Y3AgPd2Si2Ge (Amm2) by LAK (remark: doubtful: it includes the strain energy of another functional's geometry) → ΔE_mix vs. P-62m Y3Ag3Si2Ge and P-62m Y3Pd3Si2Ge 5.327 meV atom⁻¹
Sn2GeSi(10-10) surface (P-3m1), d_slab = 7.3 Å, hydrogen termination by r²SCAN → vacuum work function 4.19 eV
Rh2Sb (Pnma) by LDA → near-Fermi-level density of states (DOS, window half-width ≈ 0.4 eV) 0.673 states/eV per atom
Hf4S3Se3Te2 (P1) by rev-vdW-DF2 → near-Fermi-level density of states (DOS, window half-width ≈ 0.4 eV) 0.171 states/eV per atom
TaRhCo4 (F-43m) by rVV10 → near-Fermi-level density of states (DOS, window half-width ≈ 0.4 eV) 1.382 states/eV per atom, spin polarization around the Fermi energy -55.60 %, maximum local spin moment 1.420 μ_B
Zr3IrGa5 (P31m), Al_Ga defect (12-fold site), substituted fraction x = 1/15 by PBEsol → substitution energy -0.24 eV
TaPd2 (Immm), Pt_Pd defect, substituted fraction x = 1/18 by r²SCAN → a 2.878 Å, b 3.840 Å, lattice constant c 8.444 Å, ⟨d⟩ from the doped site to its 12 NNs 2.807 Å, atomic volume change ΔΩ/Ω0 0.123 %
BaScAgS2Se (Cmcm), Cd_Ag defect, substituted fraction x = 1/6 by SevenNet-0 (machine-learned potential) → substitution energy -0.35 eV
InGa7Sb8 (Pmm2), Ga_Sb^{0} defect (site 2 of 6), 32 atoms per supercell, pure elements as reference by optB88-vdW (remark: doubtful: it includes the strain energy of another functional's geometry) → ΔEf 0.64 eV
Y4PSe2S (P2/m), Br substituting for S, 1 in 4 by HSE06 → near-Fermi-level density of states (DOS, window half-width ≈ 0.4 eV) 0.328 states/eV per atom
Ru3PtCu2Al2 (Fmmm) by BEEF-vdW → atomic volume 13.6 Å^3/atom
Pb2ClF5 (I4mm) by GLLB-SC → effective mass of electrons 0.66 m0